{"formula": "trigonal SnPbGe2Te6", "sg": "P312", "xc": "vdW-DF3-opt2", "ΔH_f [eV/atom]": -0.14}
{"formula": "tetragonal MgTaNi2", "sg": "P4/mmm", "xc": "DFT (LDA)", "ΔH_f [eV/atom]": -0.19}